r2SCAN+rVV10 predicts that PbRuTeO6 in P-31c has a site magnetic moment (max.) of 1.12 Bohr magnetons, a spontaneous magnetization of 0.00 T and a lowest energy among non-FM spin configurations, referenced to FM of -12 meV per magnetic atom.
r2SCAN+U predicts that Co7TaO12 in P1 has a site magnetic moment (max.) of 2.97 Bohr magnetons, a spontaneous magnetization of 0.12 T and a lowest energy among non-FM spin configurations, referenced to FM of -26 meV per magnetic atom.
DFT-r2SCAN gives Mn3AlB4 in Pmmm a site magnetic moment (max.) of 2.58 Bohr magnetons, a spontaneous magnetization of 0.00 T, a magnitude of the spin polarisation P at the Fermi energy of 0.00 % and a lowest energy among non-FM spin configurations, referenced to FM of -167 meV per magnetic atom.
r2SCAN+U gives GaTi3O6 in I-42d a site magnetic moment (max.) of 0.66 Bohr magnetons, a spontaneous magnetization of 0.00 T and a lowest energy among non-FM spin configurations, referenced to FM of -43 meV per magnetic atom.